According to AM05, a Pt(Ni) center (next to 8 Al and 6 Ni) in tetragonal Al4Ni3Ru (space group P4/mmm, tetragonal) (1 out of 12) (remark: doubtful: it includes the strain energy of another functional's geometry) has a ΔE_sub of -0.61 eV.
At the DFT-PBEsol level, a Sb(Ti) center in rock-salt titanium mononitride (space group Fm-3m, cubic) (1 out of 27) (remark: doubtful: two programs disagree under PBEsol) shows a ΔE_sub of 7.87 eV.
At the MACE-MPA-0 (machine-learned potential) level, Tl substituting for Ga in SrIn6Ga2 (space group P4/mmm) (1 in 8) shows a ΔE_sub of 0.36 eV.
At the DFT-r2SCAN level, Sr substituting for Ba in BaPo (space group Fm-3m) (1 in 16) shows a ΔE_sub of 0.29 eV.
At the PET-OMat-S (machine-learned potential) level, a Sc(Ga) center in zinc-blende gallium(III) nitride (space group F-43m, cubic) (1 out of 16) shows a ΔE_sub of -1.80 eV.
According to DFT-HSE06, a Hf(Ti) center in β-aluminium titanate (1 out of 6) (remark: doubtful: two programs disagree under PBEsol) has a ΔE_sub of -0.55 eV.
At the OFR2 level, a Pb(Sr) center (site 2 of 2) in tetragonal Cu2Sr5O8 (space group I4/mmm, tetragonal) (1 out of 15) (remark: doubtful: it includes the strain energy of another functional's geometry) shows a ΔE_sub of 3.84 eV.
At the DFT-HSE06 level, a Mn(Cr) center in tetragonal CrV3 (space group P4/mmm, tetragonal) (1 out of 8) shows a ΔE_sub of -0.07 eV.
According to PET-OMAD-S (machine-learned potential), a Cd(W) center (14-fold site) in A15 tungsten (1 out of 32) has a ΔE_sub of 2.79 eV.
At the DFT-r2SCAN level, a Ca(Ba) center (site 2 of 2) in trigonal BiSc2Ba3O9 (space group P-3m1, trigonal) (1 out of 6) shows a ΔE_sub of 0.59 eV.
At the r2SCAN+rVV10 level, K substituting for Ra in RaHfO3 (space group Pm-3m) (1 in 8) (remark: doubtful: it includes the strain energy of another functional's geometry) shows a ΔE_sub of 4.40 eV.
At the PET-MAD-S 1.6 (machine-learned potential) level, Ge substituting for Ga in LaIr2Ga2 (space group I4/mmm) (1 in 10) shows a ΔE_sub of -0.27 eV.
At the PBEsol+D3(BJ) level, a Pb(Si) center (site 8 of 9) in monoclinic ordered Sn0.375Ge0.0625Si0.5625 (space group Cm, monoclinic) (1 out of 27) (remark: doubtful: it includes the strain energy of another functional's geometry) shows a ΔE_sub of 0.49 eV.
At the DFT-r2SCAN level, a Cd(Bi) center (site 2 of 2) in orthorhombic Bi2Sr2O5 (space group Pnma, orthorhombic) (1 out of 8) shows a ΔE_sub of 2.44 eV.
At the DFT-HSE06 level, Co substituting for Au in A15 Ta3Au (space group Pm-3n) (1 in 8) shows a ΔE_sub of 0.60 eV.
According to DFT-HSE06, a Co(Ag) center in orthorhombic AgScBaS2Se (space group Cmcm, orthorhombic) (1 out of 6) (remark: doubtful: it includes the strain energy of another functional's geometry) has a ΔE_sub of -0.63 eV.